According to DD-PBE0 on HSE06 geometries, indium replacing gallium neighboring beryllium replacing gallium in GaN (charge 0, spin 1/2, about C1 symmetry, nucleus: Ga with 4 N at 1.91 to 1.94 Å, 1.94 Å from the atom with the most spin) (remark: the isotropic part lacks core polarization) has an isotropic ⁶⁹Ga hyperfine coupling a of -91.2 MHz and an axial ⁶⁹Ga hyperfine coupling b (A∥ = a + 2b) of -0.87 MHz. According to HISS, a vacancy of N next to interstitial H in beta-Si3N4 (space group P63/m) (on the N site with 3 Si neighbours at a mean 1.73 Å, net spin 0 μB at charge +2 and 1 μB at charge +1) (remark: one charge is never the lowest (negative U); this method missed its lab check) has a transition level above valence band (+2/+1) of 2.89 eV and a transition level below conduction band (+2/+1) of 3.74 eV. At the harmonic transition-state theory on RPBE//rev-vdW-DF2 level, the dissociation of adsorbed Al(CH₃)₃ into adsorbed Al(CH₃)₂ and CH₃ on the Al/Ir-terminated IrAl(110) surface bearing 2.9 CH₂CHCH₂ per nm² (simulation cell of 1.02 nm² in the surface plane) (remark: no saddle, as the path falls straight to the products) shows a log10 of the backward rate constant in s⁻¹ (300 °C, per site at unit coverages) of 4.3 and a log10 of the reaction probability per collision from the gas (300 °C, if the layer doesn't block it) of -9.1. According to PBE0-D3(BJ)/SMD//B3LYP-D4, HF₂⁻(aq) with NH₄⁺(aq) cleaving the Si-Si bond of Si(OH)F-Si on an edge of a ten-atom silicon cluster capped with H modelling a (100) surface (3 more waters included explicitly, 1 mol dm⁻³ etchant with its components already associated, proceeds associatively) (remark: this method missed its lab check) has a Gibbs energy barrier at 25 °C (largest rise from the reactants or any minimum reached first) of 47.1 kJ/mol and a log10 of the Eyring rate per bond in s⁻¹ (25 °C, 1 mol/L of preassociated etchant) of 4.5. According to r2SCAN-D4/SMD//B3LYP-D4, oxidation of the Si-H bond of Si(OSiH₃)(SiH₃)₂-H by H₂O₂ in aqueous HCl-containing solution, Si(OSiH₃)(SiH₃)₂-H modelling native SiOx on Si (3 extra explicit water molecules, etchant 1 M with components pre-complexed, non-lowest alternative, concerted one-step oxidation) (remark: this method missed its lab check) has a Gibbs energy barrier at 25 °C (largest rise from the reactants or any minimum reached first) of 75.9 kJ/mol. At the ωB97M-V//ωB97X-D3(BJ) level, gaseous TeMe(NEt2) (name: (diethylamido)(methyl)tellurium) (remark: not checked against measurements; the ion is at best metastable) shows an adiabatic ionization energy of 7.00 eV. At the r2SCAN+rVV10 level, a loss peak (mostly the rock of CH3 bonded to N) in the infrared difference spectrum (after less before, reacting groups only, field normal to the surface, 20 cm-1 line width) of the step O-H* + O-SiMe2(NMe2)* → (O)2SiMe2* + HNMe2 (earlier: SiMe2(NMe2)2 binds at O-H and loses NMe2 as HNMe2) on hydroxyl-terminated α-Al₂O₃(0001) (15.3 μ-OH/nm²) (lateral cell size 1.4 nm²) (remark: such values missed their lab check in r2SCAN+rVV10; the product may have lower forms) shows a harmonic wavenumber of 1293 cm-1. According to harmonic transition-state theory on rev-vdW-DF2, Si₂H₆* → SiH₃SiH₂* + H* on a RuSi(110) slab (CsCl type, Ru/Si-terminated) with a preadsorbed O coverage of 13.4 nm⁻² (simulation cell of 0.97 nm² in the surface plane) (remark: this method missed its lab check on clean surfaces' barriers; the layer has a lower arrangement that the search missed; the saddle has no imaginary mode on a rigid slab; the surface itself rearranges; may include a further rebuilding of the surface; any barrier to entering the layer is left out; DFT didn't follow the whole path) has a log10 of the reaction probability per collision from the gas (300 °C, if the layer doesn't block it) of -3.9.